TaNb₂Ir(101) [P4₂/mmc], terminated by half a plane of Nb over TaNb by DFT-r2SCAN → workfunction 4.01 eV
Y₉In₃N₂(101̄0) [P3̄m1], terminated by YIn over 2 Y by DFT-r2SCAN → workfunction 3.41 eV